DFT results

Crystal	Space group	Method	Remark	Result
O2SY2	Immm	HSE06 hybrid DFT	-	net magnetic moment μ 0.00 Bohr magnetons per atom
Sc7O2N5	C2/m	DFT (PBEsol)	-	B_0 208 GPa
BeIr8Pt8Si7	F-43m	r2SCAN meta-GGA	-	calculated density 15.49 g cm⁻³; cohesive energy per atom 6.46 eV/atom; DOS(E_F) 0.36 per eV per atom
S9Sb8Se3	P-1	HSE06+D3	-	ε(0) 70.9
Hf2KPb2S12SrTaTi	Pm	r2SCAN meta-GGA	-	formation enthalpy -1.47 eV/atom
Ga2Te	P41212	r2SCANh	-	V/N 29.3 Å3/atom
B7BeZr4	P-6m2	DFT (PBEsol)	-	line resistivity at 8 nm linewidth and 300 K (square cross-section) 23.5 μΩ-cm
TcIrSi3	P-4c2	r2SCAN meta-GGA	-	B_0 223 GPa
GeO8TiZr2(114) surface	I-4	r2SCAN+rVV10	-	surface energy σ 1.58 J m-2
BaGa2Ge15In6Sr3(3-1-21) surface	R3	r2SCAN meta-GGA	may be polar	surface energy σ 0.70 J m-2
S2SbSc4	Cmcm	r2SCAN meta-GGA	-	B_0 91 GPa
B4S7Zn	C2	r2SCAN meta-GGA	-	V/N 14.9 Å3/atom